DFT results

| Formula | System | Theory | Remark | Result |
|---|---|---|---|---|
| clean Cu(100) single-crystal surface | ordered monolayer of the thiol C12H23F3S (R-SH → RS* + ½ H2, R = 12,12,12-trifluorododecyl), Γ = 3.94 molecules nm⁻², 1/cell | optB88-vdW on rev-vdW-DF2 geometries | this kind of calculation missed its lab check; without the metal adatoms that real thiolates bind; such changes were mostly too negative; noisy by about 0.05 eV | change in work function on coating -0.34 eV |
| clean W(110) single-crystal surface | ordered monolayer of the phosphonic acid C18H39O3P (R-PO(OH)2 → RPO3* + H2, R = octadecyl), Γ = 3.54 molecules nm⁻², 1/cell | r²SCAN+rVV10 on rev-vdW-DF2 geometries | this kind of calculation missed its lab check; such changes were mostly too negative | change in work function on coating -1.67 eV |
| (-111) face of bare monoclinic HfO2 | ordered monolayer of the sulfonic acid C6H6O3S (R-SO3H → RSO3* + H*, R = phenyl, H* on a surface anion), Γ = 2.29 molecules nm⁻², 1/cell | BEEF-vdW on rev-vdW-DF2 geometries | this kind of calculation missed its lab check; such changes were mostly too negative | change in work function on coating (the step in the vacuum level, with no band bending) -0.38 eV |
| clean Mo(110) single-crystal surface | ordered monolayer of the thiol C12H23F3S (R-SH → RS* + ½ H2, R = 12,12,12-trifluorododecyl), Γ = 4.77 molecules nm⁻², 1/cell | rev-vdW-DF2 | this kind of calculation missed its lab check; such changes were mostly too negative | change in work function on coating -0.81 eV |